Q: What does DFT-HSE06 give for an O atom (bonded to 1 P at 1.54 Å and 1 Al at 1.79 Å with an angle of 119°; bonded to the added P; 0.7 Å into the amorphous Al2O3 from the interface) at P on In's site (charge +2; 0.4 Å into the InP from the interface) in a stack of Al₂O₃ on InP(001) with In termination (remark: one small model of the interface; includes a wider rearrangement of the stack; atoms move off their sites)?
A: The IAO-derived net atomic charge q(O) in the ground state is -0.87 e.

Task: estimate the DFT-HSE06 result for In on Si's site next to Zn on Si's site in diamond cubic Si (Fd-3m) (in its lowest form at each charge).
Answer: defect relaxation volume for q = 0 14.4 Å^3, (dE_f/dε_∥)_min over orientations, (001) biaxial strain, tension positive, q = 0 -136 meV/%, maximum dE_f/dε over defect orientations for biaxial tensile strain in the (001) plane, charge state 0 -98 meV/%, rate of change of the formation energy with uniaxial-stress tensile strain along [110], q = 0, lowest value over orientations -136 meV/% and strain derivative of the defect formation energy for uniaxial stress along [110] (tensile strain positive), charge state 0, maximum over defect orientations 9 meV/%

Q: What does HISS give for N on O's site near the interface of Al2O3 on GaN(0001) (4.6 Å into the amorphous Al2O3 from interface 2, the N face, (000-1), of GaN against Al2O3, at a site bonded to 3 Al) (remark: one site in one model; shallow levels aren't counted)?
A: The stable charge state at the VBM of GaN is 1 e and the lowest-energy charge state with the Fermi level at the GaN CBM is -1 e.

Q: What does r2SCAN on HSE06 geometries give for the Sc_Mg–B_Mg center in MgO (charge +1, spin 1/2, about Cs symmetry, nucleus: O with 5 Mg at 1.97 to 2.05 Å, 2.77 Å from the atom with the most spin) (remark: in a test radical the isotropic part was over 25% off the all-electron value)?
A: The ¹⁷O hyperfine coupling (A_xx + A_yy + A_zz)/3 is -42.2 MHz and the A_dip(¹⁷O) (A∥ = A_iso + 2A_dip) is -4.84 MHz.

Q: What does r2SCAN+rVV10 give for a gain peak (mostly the antisymmetric P-H stretch of PH2 bonded to Si) in the infrared difference spectrum (after less before, reacting groups only, field normal to the surface, 20 cm-1 line width) of the step PH3(g) → PH2* + H* (at the two atoms of one dimer (bare Si and bare Si)) on clean Si₀.₂₅Ge₀.₇₅(001)(2×1) (2.5 nm² cell) (remark: not checked against measurements; the product may have lower forms)?
A: The IR intensity gain per cell, expressed as a single line of equal peak height is 2.9 km/mol.

Task: estimate the DFT-r2SCAN result for polar o-HfO₂ with 6.25% of the cations replaced by Er and 1.56% of the O sites left vacant as compensation (clamped to the polar phase's (001) plane at +2% biaxial strain, in its own lowest orientation, one quasi-random Hf30Er2O63 cell) (remark: not checked against measurements).
Answer: energy relative to the polar orthorhombic Pca2_1 film -15.6 meV per formula unit

Task: estimate the r2SCAN with semicore states result for an O atom (bonded to 1 In and 2 Ga at 1.86 to 2.19 Å) in amorphous In-Ga-Zn oxide (In:Ga:Zn = 1:4:1) (defect-free, quenched sample 7) (remark: such values missed their lab check; a learned potential made the glass).
Answer: ¹⁷O QCC (C_Q) -2.64 MHz

Task: estimate the optB88-vdW//rev-vdW-DF2 result for the bond-breaking step that turns adsorbed CNH₂ into adsorbed CNH plus hydrogen adatom on Si/Ti-terminated Ti₅Si₃(0001) (remark: not checked against measurements; the program warned about an electronic state; an adsorbed atom has sunk below the surface).
Answer: reaction energy at infinite separation of the adsorbed species -1.63 eV